Simulation summary

| formula | case | functional | remark | surface-normal KE of NH3 at 154.3 fs [eV] |
|---|---|---|---|---|
| NH2/NH3 (3:1) on AlN(0001), one ligand per top Al atom | recoil ejection of NH3 from the surface, 2.618 eV of recoil energy imparted along the outward normal to the entire NH3 moiety, attached via 1 N–Al bond with its N lying 0.61 Å beneath the topmost atom, 1.00 nm² simulation cell, 0 K, single run | r2SCAN molecular dynamics | may be off, as the trajectory didn't conserve energy well | 0.16 |